Relaxed structures from a DFT study of the reaction Si3H8* → SiH3SiH2SiH2* + H* on Ni-terminated δ-Ni2Si(100) (axes b < a < c) precovered with 5.7 CO per nm²

They can include metastable forms and reference structures, such as a clean host or a free molecule. Learned potentials proposed many of the starting structures, and made any amorphous part.

A slab (C6Ni48O6Si24), relaxed in rev-vdW-DF2 with the first 32 atoms held:
84
Lattice="10.2355 0 0 -0.551 10.2207 0 0 0 25" pbc="T T F"
Ni 0.311 1.679 6
Ni 7.85 4.234 6
Ni 5.154 6.789 6
Ni 2.457 9.344 6
Ni 4.737 0.949 6.646
Ni 2.041 3.504 6.646
Ni 9.58 6.059 6.646
Ni 6.883 8.614 6.646
Si 9.008 0.055 6.872
Si 6.311 2.61 6.872
Si 3.615 5.165 6.872
Si 0.918 7.72 6.872
Si 2.542 1.332 7.232
Si -0.155 3.887 7.232
Si 7.384 6.443 7.232
Si 4.687 8.998 7.232
Ni 8.507 2.226 7.459
Ni 5.81 4.782 7.459
Ni 3.114 7.337 7.459
Ni 0.417 9.892 7.459
Ni 6.777 0.401 8.104
Ni 4.081 2.956 8.104
Ni 1.384 5.511 8.104
Ni 8.923 8.067 8.104
Ni 0.762 2.154 8.508
Ni 8.3 4.709 8.508
Ni 5.604 7.264 8.508
Ni 2.907 9.819 8.508
Ni 9.268 0.329 9.154
Ni 6.571 2.884 9.154
Ni 3.874 5.439 9.154
Ni 1.178 7.994 9.154
Si 5.007 1.224 9.321
Si 2.309 3.785 9.3
Si 9.846 6.343 9.301
Si 7.143 8.899 9.32
Si 6.051 5.046 9.735
Si 3.346 7.582 9.745
Si 0.668 10.146 9.735
Si 8.738 2.47 9.795
Ni 2.799 1.598 9.895
Ni 0.092 4.148 9.893
Ni 7.635 6.714 9.895
Ni 4.91 9.233 9.906
Ni 7.182 0.828 10.515
Ni 4.591 3.45 10.678
Ni 1.854 6.008 10.664
Ni 9.388 8.603 10.677
Ni 0.331 1.601 11.081
Ni 7.773 4.249 11.08
Ni 5.08 6.72 11.081
Ni 2.394 9.267 11.079
Ni 4.674 0.882 11.53
Ni 1.991 3.451 11.497
Ni 9.527 6.007 11.498
Ni 6.819 8.549 11.528
Si 3.52 5.056 12.143
Si 0.815 7.619 12.142
Si 2.491 1.26 12.163
Ni 8.446 2.162 12.219
Si 6.215 2.505 12.209
Si 10.011 3.814 12.173
Si 7.313 6.389 12.163
Si 4.636 8.944 12.209
Si 8.359 10.174 12.209
Ni 5.767 4.754 12.633
Ni 3.067 7.287 12.595
Ni 0.394 9.845 12.632
Ni 6.706 0.326 12.859
Ni 3.964 2.843 13.002
Ni 1.269 5.392 12.986
Ni 8.815 7.947 13.001
C 3.25 7.473 14.345
C 5.953 4.98 14.379
C 0.631 10.027 14.377
C 3.681 2.698 14.745
C 1.034 5.159 14.726
C 8.674 7.67 14.745
O 6.058 5.126 15.516
O 3.362 7.584 15.485
O 0.794 10.123 15.511
O 3.479 2.602 15.872
O 0.862 4.995 15.851
O 8.579 7.483 15.876
